Calculated properties

Within r2SCAN+rVV10, a surface Al atom (bonded to 5 O, and to S of the adsorbate; 2.0 Å below the adsorbate-free surface's top heavy atom) beside intact adsorbed HexSH on amorphous Al$_2$O$_3$ surface at a coverage of 7.2 OH per nm² (coverage = 0.45/nm2) (remark: one small patch, and a learned potential made the glass; the surface is metastable, as it has a lower form) is found to have a length of the shortest aluminum–oxygen bond of 1.83 Å, a length of the longest aluminum–oxygen bond of 2.05 Å and an Al(surface)-S(adsorbate) bond distance of 2.57 Å.